DFT results

| compound | symmetry | case | method | remark | result |
|---|---|---|---|---|---|
| antimonselite (Sb₂Se₃) | - | point defect Rh_Sb, 4c Wyckoff site, 5 Se neighbors, mean distance 2.84 Å | DD-RSH-CAM | this charge state isn't settled | shortest Rh–Se bond length, q = +2 2.42 Å; off-centre displacement of the Rh atom at charge +2 0.40 Å; shortest Rh–Se bond length, q = 0 2.36 Å; off-centre displacement of the Rh atom at charge 0 0.30 Å; shortest Rh–Se bond length, q = -1 2.52 Å; off-centre displacement of the Rh atom at charge -1 0.28 Å |
| amorphous Ga-Zn oxide (Ga:Zn = 2:1) | - | Zn atom (bonded to 4 O; 1.69 Å from the defect) at an O vacancy (charge +2; the missing O was bonded to 2 Ga and 1 Zn; nearest metals Zn at 1.7 Å, Ga at 2.2 Å, Ga at 2.6 Å, Ga at 3.1 Å and Zn at 3.1 Å) | r²SCAN | such values missed their lab check; a learned potential made the glass; includes a lasting rearrangement of the glass | ⁶⁷Zn C_Q -14.2 MHz; quadrupolar asymmetry 0.77 |
| reaction HCOOH* → HCO* + OH* on Ru(0001) precovered with 1.3 dmpd per nm² | - | 1.59 nm² cell, dmpd: 2,4-dimethylpentadienyl | RPBE//rev-vdW-DF2 | an adsorbed state may be short-lived | activation barrier for the back reaction starting from separately adsorbed products 0.77 eV |
| the reaction Mo(PhEt)2* → Mo(cyclo[C(CHCH3)CHCHCHCHCH])(PhEt)* + H* on Mo(321) precovered with 0.6 PhEt per nm² | - | 1.67 nm² cell, PhEt: ethylbenzene | rev-vdW-DF2 | this method missed its lab check on clean surfaces' barriers; an adsorbate's ring lies on the surface, and has nearly left its metal | forward activation barrier from the adsorbed reactant 0.55 eV |
| Al₃InP₄ | P4̄3m, no. 215 | point defect Sb_Al, ordered alloy | r²SCAN | - | antimony Bader net charge at a total defect charge of +2 0.88 e; antimony Bader net charge at a total defect charge of +1 0.82 e; antimony Bader net charge at a total defect charge of 0 0.78 e; antimony Bader net charge at a total defect charge of -1 0.50 e |
| amorphous InGaZnO_x (In/Ga/Zn molar ratio 3/2/1) | - | O atom (of a hydroxyl; neighbours Ga at 2.10 Å (which has 5 O), In at 2.14 Å (5 O), In at 2.33 Å (6 O); H at 0.973 Å; 0.97 Å from the defect) at interstitial H (charge -1; as a hydroxyl; nearest metals Ga at 2.6 Å, In at 2.7 Å, In at 2.8 Å, In at 3.0 Å and In at 3.4 Å) | HSE06 ΔSCF on r2SCAN geometries | a learned potential made the glass; it may ionize in a larger cell; metals trap two of the electrons, and in HSE06 such forms are almost never as stable as charge +1; without the cell's charged background, about 0.2 eV higher per unit of positive charge | EB(O 1s) − ⟨EB(O 1s, defect-free film)⟩ 1.57 eV |
| HfO₂ (amorphous, 6.7 surface OH per nm²) | - | F atom (in CHF2; bonded to C) of reacted CF2 (turned into CHF2 (with H from the slab, on Hf and O)), 0.84 nm⁻² coverage | HSE06 ΔSCF on r2SCAN+rVV10 geometries | its lab check passed, but had no case like this; one small patch, and a learned potential made the glass; other products may be lower | F 1s binding energy (referenced to the vacuum level of the adsorbate-free surface, calibrated to one measured line) 691.47 eV |
| Si-O bond breaking by HF₂⁻(aq) in SiO₂ modeled as a Si(OH)₂F-OSiH₃ cluster | - | 1 further explicit water, etchant at 1 mol/L, associative path | PBE0-D3(BJ)/SMD//B3LYP-D4 | this method missed its lab check; with so few waters the barrier may be far off | ΔG‡ at 25 °C (maximum rise in G from the reactants or any prior minimum) 36.9 kJ mol⁻¹; log10 of the per-bond transition state theory rate in s⁻¹ at 25 °C in 1 M etchant 6.3 |